First-principles data

DFT-r2SCAN predicts that Mg2LaPt (Cmcm) has a density of states within about 0.4 eV of the Fermi energy of 0.534 states/eV per atom, a Voigt–Reuss–Hill shear modulus of 30.21 GPa, a Young's modulus (Voigt–Reuss–Hill average) of 78.34 GPa, a Poisson's ratio (Voigt–Reuss–Hill average) of 0.297, a polycrystalline longitudinal sound velocity of 3.929 km s⁻¹ and an aggregate shear-wave velocity VS of 2.112 km s⁻¹. DFT-PBEsol predicts that the ordered W₀.₆Mo₀.₄ (010) surface (Fmmm) (6.7 Å thick) has a density of states within about 0.2 eV of the Fermi energy of 0.884 states/eV per atom. DFT-r2SCAN predicts that a neutral Pt-on-Ca antisite in Ca2Pt3Cu (R-3m) (24-atom cell, from the pure elements) has a formation energy E_f of 1.85 eV. MACE-MPA-0 (machine-learned potential) gives C substituting for N (site 1 of 2) in In3BN4 (P63mc) (1 in 16) an energy of substitution of 1.87 eV. DFT-PBEsol predicts that NiSi₂P₃ (Imm2) has a volume per atom of 17.0 Å^3/atom. DFT-PBEsol predicts that the HfAuCuZn (110) surface (F-43m) (6.7 Å thick) has an E_surf of 1.73 J m-2. DFT-r2SCAN gives ordered Mg₀.₅Zn₀.₅Pd (Immm) a Debye temperature from elastic wave velocities of 336.9 K. r2SCAN+rVV10 gives MnAsSe₂S₂ (P-1) a magnetic moment per atom of 0.39 μ_B/atom. DFT-PBEsol predicts that the Sr₄Mg₃Al (110) surface (P4/mmm) (14.3 Å thick) has a work function of 2.83 eV. PBEsol+DMFT predicts that an iron atom occupying a ruthenium lattice site (site 4 of 4) in Ru₇Co (P-6m2) (dopant: Fe, 14.3%) has a largest screened d-shell local moment in the paramagnetic phase of 1.156 μB and a largest equal-time local magnetic moment of any d shell of 2.190 μB. DFT (LDA) gives ordered Rb₀.₈K₀.₂F (Immm) a calculated maximum gap around the Fermi energy of 5.403 eV and a calculated E_LUMO − E_HOMO of 5.403 eV. DFT (LDA) predicts that the Ga₂AlAs₃ (100) surface (C2) (6.0 Å thick) has an ionization potential of 5.25 eV. PET-OMAD-S (machine-learned potential) predicts that V₂Ru₃Ge₂ (R3m) has a bulk modulus B0 of 218 GPa. DFT-HSE06 gives Cd₃ZnSe₃Te (R3m) a calculated maximum gap around the Fermi energy of 1.495 eV and a calculated E_LUMO − E_HOMO of 1.495 eV. DFT-HSE06 predicts that a silver atom occupying a germanium lattice site (site 1 of 3) in IrGe₄ (P3₁21) (1-in-24 replacement) has a density of states within about 0.4 eV of the Fermi energy of 0.201 states/eV per atom. DFT (LDA) gives neutral tellurium on the tin site in tin ditelluride (P-3m1) (27-atom cell, Te-rich growth conditions) (remark: doubtful: the cell, or its vacuum, may be too small for this result) a formation energy E_f of 0.06 eV.